Simulation summary

Formula & Case & Method & ECN of Hf & Average bond distance of Hf to its bonded neighbors [Å] & ECN of N & Average bond distance of N to its bonded neighbors [Å] & ECN of O & Average bond distance of O to its bonded neighbors [Å] \\
\hline
P21/c monoclinic phase of HfO2 with N dopants at 3.12% of anion sites and charge-neutralizing O vacancies at 1.56% of sites & constrained to polar-phase (001) (ε_biaxial = 0%), own most stable orientation, Hf32O61N2 per cell & r2SCAN+rVV10 & 6.6 & 2.124 & 3.8 & 2.122 & 3.4 & 2.124 \\